{"formula": "barium strontium silicide BaSrSi₂", "sg": "Amm2", "xc": "r2SCAN", "formation energy [eV per atom]": -0.53}
{"formula": "rubidium thallium magnesium bromide Rb₂TlMg₂Br₇", "sg": "I4/mmm", "xc": "r2SCAN+rVV10", "formation energy [eV per atom]": -1.67}
{"formula": "HfBi intermetallic", "sg": "Cmcm", "xc": "r2SCAN", "formation energy [eV per atom]": -0.25}
{"formula": "ZrPd4Au7", "sg": "P-1", "xc": "r2SCAN", "formation energy [eV per atom]": -0.28}
{"formula": "TlCaPS4", "sg": "P21/m", "xc": "r2SCAN+rVV10", "formation energy [eV per atom]": -1.06}
{"formula": "C₁₀H₁₀FN₂O₂V", "sg": "C2/c", "xc": "r2SCAN+rVV10", "formation energy [eV per atom]": -0.42}
{"formula": "YTi2Zn9", "sg": "R-3m", "xc": "r2SCAN", "formation energy [eV per atom]": -0.31}
{"formula": "SrZn2Si2", "sg": "I4/mmm", "xc": "r2SCAN", "formation energy [eV per atom]": -0.36}
{"formula": "SrCa19", "sg": "P4/mmm", "xc": "r2SCAN", "formation energy [eV per atom]": 0.00}
{"formula": "Mg8Ni2Rh", "sg": "C2/m", "xc": "r2SCAN", "formation energy [eV per atom]": -0.13}
{"formula": "Zr2NbMn9", "sg": "R-3m", "xc": "r2SCAN", "formation energy [eV per atom]": 0.02}
{"formula": "cesium rubidium indium bromide CsRbInBr₃", "sg": "Cmmm", "xc": "r2SCAN+rVV10", "formation energy [eV per atom]": -1.55}
{"formula": "MnNiPd₃ intermetallic", "sg": "Cmcm", "xc": "r2SCAN", "formation energy [eV per atom]": -0.24}
{"formula": "cesium rubidium potassium chloride Cs₄RbK₃Cl₈", "sg": "R-3m", "xc": "r2SCAN+rVV10", "formation energy [eV per atom]": -2.28}
{"formula": "francium platinum sulfide FrPt₂S₃", "sg": "R-3m", "xc": "r2SCAN+rVV10", "formation energy [eV per atom]": -0.80}
{"formula": "TlAgSeS", "sg": "I2₁2₁2₁", "xc": "r2SCAN+rVV10", "formation energy [eV per atom]": -0.21}
{"formula": "Ca3Zn4Ge4", "sg": "Immm", "xc": "r2SCAN", "formation energy [eV per atom]": -0.50}
{"formula": "lanthanum iridium gallium silicide La₂Ir₃GaSi₄", "sg": "P-4m2", "xc": "r2SCAN", "formation energy [eV per atom]": -0.93}
{"formula": "Ce₄N₂Te₂S", "sg": "C2/m", "xc": "r2SCAN", "formation energy [eV per atom]": -1.97}
{"formula": "sodium chromium vanadium oxide Na₃Cr₂VO₆", "sg": "C2/m", "xc": "r2SCAN+U", "formation energy [eV per atom]": -2.29}
{"formula": "LaRh2Al2", "sg": "I4/mmm", "xc": "r2SCAN", "formation energy [eV per atom]": -0.90}
{"formula": "Nb6SnBi", "sg": "Pm-3", "xc": "r2SCAN", "formation energy [eV per atom]": -0.14}
{"formula": "copper germanide Cu₂Ge", "sg": "P4/nmm", "xc": "r2SCAN", "formation energy [eV per atom]": 0.08}
{"formula": "C14H8Cl2O2", "sg": "P2/c", "xc": "r2SCAN+rVV10", "formation energy [eV per atom]": -0.13}
{"formula": "C₁₅H₁₆BrNO₄", "sg": "P2₁", "xc": "r2SCAN+rVV10", "formation energy [eV per atom]": -0.29}
{"formula": "Rb2TlVOF5", "sg": "I4mm", "xc": "r2SCAN+U", "formation energy [eV per atom]": -2.78}
{"formula": "titanium ruthenium antimonide TiRuSb", "sg": "Pnma", "xc": "r2SCAN", "formation energy [eV per atom]": -0.45}
{"formula": "Cs3Co2Cl8", "sg": "R-3m", "xc": "r2SCAN+U+rVV10", "formation energy [eV per atom]": -1.57}
{"formula": "Y₃PdPt₂In₂Sn", "sg": "Amm2", "xc": "r2SCAN", "formation energy [eV per atom]": -1.09}
{"formula": "Gd2Cu(SO4)2(TeO3)2", "sg": "P-1", "xc": "r2SCAN+U", "formation energy [eV per atom]": -2.06}
{"formula": "gold sulfide AuS", "sg": "C2/m", "xc": "r2SCAN+rVV10", "formation energy [eV per atom]": -0.08}
{"formula": "BaLaAgCl6", "sg": "P-31c", "xc": "r2SCAN+rVV10", "formation energy [eV per atom]": -2.32}